orthorhombic LaAuSi in Cmcm, orthorhombic by HISS → average volume per atom 23.2 Å³ per atom
monoclinic SrSnS2 (010) surface in Cm, monoclinic, 5.9 Å thick film by TASK → IP 3.81 eV
trigonal NaCuBrI in P3m1, trigonal by AM05 → computed Eg^dir 1.729 eV
monoclinic Au4Ag7Sb in C2/m, monoclinic by DFT-r2SCAN → length of lattice vector a 9.291 Å, length of lattice vector b 4.167 Å, c-axis lattice parameter 11.87 Å, volumetric mass density 12.77 g/cm³, mean nearest-neighbour (NN) spacing 2.889 Å, ∠(a, c) of the conventional cell 109.6 °